DFT results

Within r²SCAN+D3(BJ), a two-dimensional (2D) nanosheet of Hf2PtSe4Te2 (remark: doubtful) is found to have an ionization potential of 5.02 eV.